(001) diamond cubic Si surface (Fd-3m, no. 227), 5.4 Å film, hydrogen-capped by DFT-HSE06 -> calculated smallest direct gap 2.771 eV [experiment: bulk Si (Fd-3m): smallest direct gap 3.4 eV (300 K)]
GaSbSe2Te (R3m), sheet, 2 layers by PBE+D3(BJ) (remark: doubtful) -> work function 5.23 eV
Al2O4Zn spinel, magnesium on the zinc site, 1 in 4 by DFT (LDA) -> lattice constant a 8.029 Å, mean distance from the doped site to its 4 nearest neighbours 1.929 Å, change in volume per atom 0.133 %
TaSiC2 (P63mc), neutral Ta vacancy, 32-atom cell by DFT-PBE -> density of states within about 0.4 eV of the Fermi level 0.269 states/eV per atom
HfWN (P31m) by rSCAN -> density of states within about 0.4 eV of the Fermi level 0.288 states/eV per atom
Al4As3P (P-43m, no. 215) by DFT-PBEsol -> volume 22.2 Å³ per atom
AlGaGe2Sr2 (Pmm2, no. 25) by TPSS (remark: doubtful: it includes the strain energy of another functional's geometry) -> energy of mixing from SrAlGe and SrGaGe in the P-6m2 structure 0.807 meV/atom
(100) beta-AlGaO3 surface, 5.2 Å film by DFT-PBE -> electron affinity 4.39 eV
Ta2HfAlC2 (P-6m2), Sn substituting for Al (next to 6 Al and 6 Ta), 1 in 6 by DFT-PBE -> substitution energy 0.62 eV
MgPb2Br6 (P-31m) by DFT (LDA) -> hole mass (harmonic mean over directions) 0.557 m_e
PbSnSSe (R3m), (11-20) surface, 8.4 Å film by revPBE (remark: doubtful: it includes the strain energy of another functional's geometry) -> surface energy 0.09 J/m²
shandite-type Co3In2S2, neutral hydrogen interstitial, 28-atom cell, from the pure elements by PET-OMat-S (machine-learned potential) -> defect formation energy 0.33 eV
BaSeS (Cc), (010) surface, 7.4 Å film by HSE06@PBE -> ionization potential 4.43 eV
CInNbSc (P6_3mc, no. 186), neutral niobium vacancy, 32-atom cell, from the pure elements by DFT-PBE -> defect formation energy 4.73 eV
NbP3TaW (P3m1, no. 156) by DFT-PBEsol -> density of states within about 0.4 eV of the Fermi level 0.341 states/eV per atom
(010) ClNOs2P2 surface (Pc, no. 7), 5.6 Å film by DFT-PBE -> electron affinity 4.59 eV